Simulation summary

| Formula | Space group | Case | Theory | Remark | Result |
|---|---|---|---|---|---|
| AuO2 | Cmcm | -1.5% biaxial strain in the (001) plane | r2SCAN+rVV10 | - | density of states within about 0.2 eV of the Fermi energy 0.764 states/eV per atom |
| Ta₂WCN₂ | Pm | - | r2SCAN meta-GGA | - | density of states within about 0.2 eV of the Fermi energy 0.130 states/eV per atom |
| Ba3Ca | Pm-3m | - | r2SCAN meta-GGA | doubtful | density of states within about 0.2 eV of the Fermi energy 1.643 states/eV per atom; mean carrier speed at the Fermi energy 1.909 10⁵ m/s |
| ZrN (zirconium nitride) | P6₃/mmc | under uniaxial strain of +1.5% in the [112̄0] direction | DFT-LDA | - | density of states within about 0.2 eV of the Fermi energy 0.254 states/eV per atom; energy difference ΔE with respect to the unstrained lattice 3.425 meV/atom; uniaxial stress (+ tensile, − compressive) 6.538 GPa |
| Ba₃Cd₂Bi₃ | P4̄m2 | - | PBE+D3(BJ) | - | density of states within about 0.2 eV of the Fermi energy 0.349 states/eV per atom |
| CaMoO₂S | P4/mmm | - | DFT (PBEsol) | - | density of states within about 0.2 eV of the Fermi energy 0.472 states/eV per atom |
| GaS | P63/mmc | started as NiAs type | DFT-LDA | - | density of states within about 0.2 eV of the Fermi energy 0.298 states/eV per atom; mean carrier speed at the Fermi energy 7.397 10⁵ m/s |
| ZrTaC₂ | R3̄m | - | r2SCAN+SOC | - | density of states within about 0.2 eV of the Fermi energy 0.273 states/eV per atom; mean carrier speed at the Fermi energy 7.618 10⁵ m/s |
| Ca3TiCAs2 | P-6m2 | at 1 GPa | DFT (PBEsol) | not the ground state | density of states within about 0.2 eV of the Fermi energy 0.571 states/eV per atom; spin polarization ratio near the Fermi energy 11.30 %; largest local magnetic moment (spin contribution) 0.893 μ_B |
| VW | Cmmm | -4.5% biaxial strain parallel to (001), zero out-of-plane strain | DFT (PBE) | - | density of states within about 0.2 eV of the Fermi energy 0.776 states/eV per atom; mean carrier speed at the Fermi energy 5.666 10⁵ m/s; energy difference ΔE with respect to the unstrained lattice 120.2 meV/atom; half-trace of the in-plane stress tensor (compression negative) -31.36 GPa |
| ordered Ta₀.₅Nb₀.₅Ir | P4/mmm | +1.6% biaxial strain parallel to (001), zero out-of-plane strain | r2SCAN meta-GGA | - | density of states within about 0.2 eV of the Fermi energy 0.795 states/eV per atom; energy difference ΔE with respect to the unstrained lattice 15.00 meV/atom; half-trace of the in-plane stress tensor (compression negative) 9.479 GPa |
| TiNbGa₂ | Pmmm | -2.25% biaxial strain parallel to (001), zero out-of-plane strain | DFT (PBE) | - | density of states within about 0.2 eV of the Fermi energy 0.490 states/eV per atom; mean carrier speed at the Fermi energy 4.829 10⁵ m/s; energy difference ΔE with respect to the unstrained lattice 16.49 meV/atom; half-trace of the in-plane stress tensor (compression negative) -7.737 GPa |